First-principles data

monoclinic (P21/c) Hf0.5Zr0.5O2 with Sc on 6.25% of the cation sites and compensating vacancies on 1.56% of the O sites, clamped to the polar phase's (111) plane at 0% biaxial strain, in its own lowest orientation, one quasi-random Hf15Zr15Sc2O63 cell | r2SCAN (remark: not checked against measurements; the monoclinic phase is strongly distorted) | mean static permittivity (at fixed strain) 25.9 | static permittivity normal to the film (at fixed strain, with its long axis at about 55° to the film's normal, its twofold axis at about 55° to the film's normal and the normal within its acute angle) 23.1 | mean optical permittivity 4.65 | lowest principal static permittivity (at fixed strain) 16.7 | middle principal static permittivity (at fixed strain) 24.1 | highest principal static permittivity (at fixed strain) 36.8
V_O with added H near the a-HfO<sub>2</sub>/a-InGaZn<sub>4</sub>O<sub>7</sub> interface, a-InGaZn<sub>4</sub>O<sub>7</sub> side of interface 1, d = 1.8 Å | HISS (remark: one site in one model; shallow levels aren't counted; the passivant doesn't stay bonded at the defect; includes a wider rearrangement of the stack) | stable charge with the Fermi level at the VBM of amorphous InGaZn4O7 3 e | stable charge with the Fermi level at the CBM of amorphous InGaZn4O7 1 e